Simulation summary

1. C6H6NO8PrS in P-1: r²SCAN+rVV10 VB1–VB2 splitting 0.07 eV
2. BaMgPdGe2 in I-4m2, no. 119: r2SCAN meta-GGA V_zz at the Ge nucleus -9.36 ×10²¹ V/m², (V_xx − V_yy)/V_zz at the Ge site 0.53, Ge quadrupolar coupling constant C_Q (absolute value) 44.3 MHz, highest ν_NQR(Ge) 7.22 MHz
3. RbCuSbCl6 in P1: r²SCAN+rVV10 Cu–Cl nearest-neighbor distance 2.24 angstrom, Sb–Cl nearest-neighbor distance 2.44 angstrom, Rb–Cl nearest-neighbor distance 3.14 angstrom
4. KCuPO4 in P21: r2SCAN meta-GGA formation energy from the elements -2.00 eV atom⁻¹
5. ordered Mg0.5Zn0.5 in Cmcm, no. 63: r2SCAN meta-GGA maximum ρλ over the transport axes 14.6 ×10⁻¹⁶ Ω m²
6. La8Ir3PTe3 in R-3m, 193Ir Mössbauer spectrum: r²SCAN+rVV10 isomer shift at Ir nuclei with respect to a metallic Ir absorber 3.73 mm/s
7. SrCu4Sn12 in Im-3, no. 204: r2SCAN meta-GGA Cu–Sn nearest-neighbor distance 2.63 angstrom, Sr–Sn nearest-neighbor distance 3.57 angstrom
8. CaAgAsO4 in Cmcm, no. 63: r2SCAN meta-GGA electron occupation of the 2p subshell per oxygen atom 5.1, occupied O 2p band centre relative to the VBM -3.43 eV
9. C9H5ClN2O2 in P-1, no. 2: r²SCAN+rVV10 shifted to the HSE06 gap direct optical absorption onset E_onset at 1 μm⁻¹ 3.41 eV, computed absorption onset energy minus bandgap 0.01 eV, direct optical absorption onset E_onset at 10 μm⁻¹ 3.41 eV, direct absorption coefficient at 589 nm 0.00 per μm, ideal solar cell efficiency for a 0.5 μm thick absorber with direct absorption only 1.7 %
10. La2Ni5Zn5 in Pmmm, no. 47: r2SCAN meta-GGA imaginary dielectric function ε_2 (interband only) at 0.5 eV 79, imaginary dielectric function ε_2 (interband only) at 0.75 eV 49, imaginary dielectric function ε_2 (interband only) at 1 eV 33, imaginary dielectric function ε_2 (interband only) at 1.25 eV 27, imaginary dielectric function ε_2 (interband only) at 1.5 eV 21, imaginary dielectric function ε_2 (interband only) at 2 eV 13
11. Zr6CuIn2 in P-62m: r2SCAN meta-GGA bulk modulus 106 GPa
12. Ba2Ni2Ge in R-3m, no. 166: HSE06 hybrid DFT computed VBM–CBM gap 0.00 eV
13. KBi2SbO6 in R3, no. 146: r2SCAN meta-GGA electron occupation of the 5s subshell per antimony atom 0.7, occupied Sb 5s band centre relative to the VBM -8.00 eV, electron occupation of the 5p subshell per antimony atom 1.1, occupied Sb 5p band centre relative to the VBM -4.72 eV, electron occupation of the 2p subshell per oxygen atom 5.0, occupied O 2p band centre relative to the VBM -2.65 eV
14. Y6O5F8 in P21/c, no. 14: r2SCAN meta-GGA computed VBM–CBM gap 5.79 eV
15. LiTlOs2O8 in C2/m, no. 12: r2SCAN meta-GGA local magnetic moment on Os 0.29 μ_B
16. Ni2ZrSb in P63/mmc, no. 194: r2SCAN meta-GGA shear modulus μ 68.0 GPa, modulus of elasticity in tension 178 GPa, ν 0.31, ρ_calc 8.68 g/cm3, inverse volume compressibility 156 GPa, universal elastic anisotropy index 0.11